When an O atom (bonded to 3 Ga and 1 Zn; to 1 In, 2 Ga and 1 Zn without the defect; 3.84 Å from the defect) at an O vacancy (charge +2; the missing O was bonded to 1 Ga and 2 Zn; nearest metals Zn at 1.9 Å, Zn at 2.0 Å, Ga at 2.2 Å, Zn at 3.3 Å and Ga at 3.5 Å) in amorphous InGaZnO4 of low density (5.24 g/cm³) is calculated with DFT (r2SCAN) (remark: such values missed their lab check; a learned potential made the glass), the NQCC C_Q for ¹⁷O is 4.58 MHz and the EFG asymmetry parameter η is 0.31.